Computed values

r²SCAN gives Ag substituting for Ga in wolframite-type GaTaO4 [P2/c] (1 in 4) a substitution energy of 6.15 eV.
HSE predicts that the (100) surface of VMo4 [C2/m] (6.3 Å film) (remark: doubtful: it includes the strain energy of another functional's geometry) has a surface energy of 3.33 J/m2.
r²SCAN predicts that BaRa3F8 [Pm-3m] has a bulk modulus of 57 GPa.
HSE predicts that Ta2NbMo3(110) [No. 123] (9.0 Å slab) (remark: doubtful: it includes the strain energy of another functional's geometry) has a surface energy of 2.92 J/m2.
r²SCAN predicts that a cobalt substitutional on palladium (6-fold site) in La6Pd13Zn4 [No. 229] (on 1 of 26 sublattice sites) has a lattice constant a of 9.680 Å, a mean distance from the doped site to its 6 nearest neighbours of 2.845 Å and a change in volume per atom of -1.020 %.
r²SCAN predicts that CaCo4Sn6(001) [No. 121] (13.9 Å slab) has a mean distance to the nearest neighbour of 2.578 Å, a distance between the film's outermost nuclei of 13.51 Å and a shortest distance between two atoms of 2.450 Å.
r²SCAN predicts that a neutral aluminum interstitial in MgAl2Se4 [No. 82] (35-atom host supercell) has a net spin moment of the cell of 1 μB and a largest spin moment on one atom of 0.245 μB.
MACE-MPA-0 (machine-learned potential) gives an arsenic substitutional on bismuth in Bi4Ge3O12 [No. 220] (on 1 of 8 sublattice sites) a substitution energy of 0.67 eV.